Calculated properties

crystal & symmetry & case & theory & remark & result \\
\hline
gas-phase silylation Pt(acac)2 + SiH2Cl2 → Pt(SiHCl2)(acac) + Hacac, with Hacac as the enol form of acetylacetone & - & Hacac: acetylacetone (enol), acac: acetylacetonate & PBE0-D3(BJ)//ωB97X-D3(BJ) & not checked against measurements; an atom bridges the metal and another atom in the product & 298 K reaction enthalpy 36.2 kJ/mol \\
substitutional H on the Ti site 1.3 Å below the Si-terminated C49-TiSi2(021) surface & - & axes a < c < b, H sits at the side of the vacancy, whose formation is included & r2SCAN+rVV10 on rescaled rev-vdW-DF2 geometries & the same calculation in rev-vdW-DF2 missed its lab check on pure metals; the real surface would probably be partly covered by its own adatoms; metastable, as the impurity lies lower away from the site & substitutional energy of H in place of Ti (H from ½ H2 gas, Ti to bulk Ti) 3.12 eV; energy of the impurity at this site relative to the same kind of site 4.5 Å deep (negative means more stable here) -0.82 eV \\
Al1 Rh1 & Pm-3m, cubic & potassium diffusing by the vacancy mechanism, on the Al sublattice, in a pair with one Al vacancy & r2SCAN & not checked against measurements; an upper bound; activation energies built on it missed their lab check & activation energy for migration in three dimensions 2.02 eV; E_saddle,max (solute hops) − E_min (solute–vacancy pair) 0.55 eV \\
amorphous In-Ga-O with In:Ga = 1:2 & - & O atom (neighbours Ga at 1.82 Å (which has 4 O), Ga at 1.87 Å (4 O), In at 2.15 Å (5 O); 2.58 Å from the defect) at an O vacancy holding one H (charge +1; as H on metal; the missing O was bonded to 2 In and 2 Ga; nearest metals Ga at 1.9 Å, In at 2.1 Å, In at 2.3 Å, Ga at 2.5 Å and Ga at 3.7 Å) & HSE06 ΔSCF on r2SCAN geometries & not checked against measurements; a learned potential made the glass; the structure isn't a minimum in HSE06; without the cell's charged background, about 0.2 eV higher per unit of positive charge & ΔBE(O 1s) relative to the O mean in the defect-free film 0.99 eV \\
Si(100)-(2×1) with every dimer capped by one OH and one H, the OH groups aligned on one side of the row & - & N atom (in a molecule with no bond to the surface; bonded to H and 2 C) of intact adsorbed imidazole, adsorbate coverage of 0.85 per nm² & r2SCAN+rVV10 & the surface is metastable, as it has a lower form & r(N-H) 1.01 Å; shortest N–C bond length 1.35 Å; largest bond length d(N–C) 1.37 Å; height h above the top non-H atom of the adsorbate-free slab 1.8 Å \\
CpH adsorbed on Al/Cu-terminated θ-CuAl2(101) & - & - & rev-vdW-DF2 & - & change in zero-point energy upon adsorption 0.02 eV; total net Bader charge summed over the adsorbate atoms -1.21 e; ΔΦ_ads at an area of 1.41 nm² per adsorbate -0.42 eV; ω_max of the adsorbate (harmonic) 3095 cm-1 \\
SiMe3(NHSiMe3) adsorbed on hydroxylated bixbyite In2O3(111), with 3.4 bridging OH per nm² & - & coverage 0.56 × 10¹⁴ cm⁻², molecular state & r2SCAN+rVV10 & - & q_ads (Bader, net) -0.02 e; vacuum level shift upon adsorption 0.15 eV \\
indium adatom on tantalum (110) & - & - & r2SCAN+rVV10 & - & nearest-neighbor Ta distance at the lowest-energy site 2.83 Å; adatom height at the lowest-energy site, relative to the outermost atom of the clean surface 2.23 Å; Bader charge at the preferred adsorption site -0.12 e; size of the adatom's Hirshfeld spin moment at its lowest-energy binding site 0.00 μB \\
2H-WSe2 (P63/mmc) with 6.25% of the Se atoms replaced by F (2.0×10²¹ cm⁻³) & - & bulk layered, fixed cell of the undoped crystal (r2SCAN+rVV10), periodic neutral dopants, mirror-only m site, SOC excluded & LAK on r2SCAN+rVV10 geometries & not checked against measurements; another form is close in energy, and other methods may prefer it & computed average position of the spin-majority impurity-derived gap band with respect to the valence band top 0.13 eV; computed minimum energy E_min of the impurity-derived majority-spin gap states (vs. VBM) -0.04 eV; computed in-gap IB maximum, E_max − E_v (majority spin) 0.27 eV; degree of filling of the spin-majority impurity band in the forbidden gap 100 %; F contribution to the majority-spin impurity band in the band gap 6 %; contribution of the atoms neighboring F to the majority-spin in-gap impurity band 73 % \\
gaseous Cu(MeCp)2 & - & name: bis(methylcyclopentadienyl)copper & PBE0-D3(BJ)//ωB97X-D3(BJ) & not checked against measurements; the double hybrid and the other functionals disagree & vertical electron detachment energy of the anion 2.51 eV \\
reaction MoH2Cp2* → MoHCp2* + H* on Mo(110) precovered with 1.7 (Cp) per nm² & - & in-plane cell area 1.75 nm² & rev-vdW-DF2 & this method missed its lab check on clean surfaces' barriers; an adsorbate's ring lies on the surface, and has nearly left its metal & E_a from the adsorbed reactant 0.18 eV \\
amorphous indium gallium zinc oxide with an atomic ratio of In:Ga:Zn = 3:2:1 & - & O atom (neighbours In at 2.23 Å (which has 5 O), In at 2.24 Å (6 O), In at 2.28 Å (6 O), In at 2.33 Å (5 O)), pristine, quenched model 1, 1 eV broadening, energies calibrated against the measured ZnO peak & LAK with a full core hole on r2SCAN geometries & such values missed their lab check; a learned potential made the glass & X-ray absorption onset E_onset at the O K edge (0.25 Mb criterion) 530.89 eV; centroid energy of the O K-edge absorption spectrum between 528 and 548 eV 537.75 eV; energy of the 1st of 3 peaks in the oxygen K-edge X-ray absorption spectrum 532.6 eV; photon energy of O K-edge absorption peak 2 of 3 537.5 eV; O K-edge XAS peak energy E_peak (3rd of 3) 544.4 eV \\
baddeleyite-type HfO2 & - & lutetium–zirconium complex (Lu_{Hf}–Zr_{Hf}), charge +1, spin 1, about C1 symmetry, nucleus: Lu with 7 O at 2.13 to 2.43 Å, part of the defect, 2.25 Å from the atom with the most spin & HSE06 & the isotropic part lacks core polarization & ¹⁷⁵Lu hyperfine tensor principal value of least absolute size -9.11 MHz; principal ¹⁷⁵Lu hyperfine value (middle in size) -21.2 MHz; principal ¹⁷⁵Lu hyperfine value (largest in size) -24.9 MHz \\
Si2 Zr1 & Cmcm, orthorhombic & magnesium interstitial migration, cell edges c, a, b in order of increasing length & r2SCAN & - & net Bader charge of the Mg atom in the transition state 1.52 e; Mg magnetic moment at the saddle point 0 μB; V_rel (saddle point) 23.7 Å3; shortest Mg-Si interatomic distance at the saddle point 2.35 Å; shortest Mg-Zr interatomic distance at the saddle point 2.80 Å \\
elementary step CH4* → CH3* + H* on the Si termination of NbSi2(10-12) at 3.9 nm⁻² Cl precoverage & - & in-plane cell area 1.53 nm² & rev-vdW-DF2 & not checked against measurements & ΔE_rxn (species adsorbed separately) -0.12 eV \\
(10-14) MnCl2 surface & - & reaction Mn* + 2 Cl* + 2 CF3COOH(g) → Mn vacancy + Mn(CF3COO)2(g) + 2 HCl(g) at a top Mn atom (originally bonded to 5 Cl), surface area of 1.58 nm² per cell & r2SCAN+rVV10 & this method missed its lab check on which materials etch & ΔE_overall per atom removed 3.13 eV \\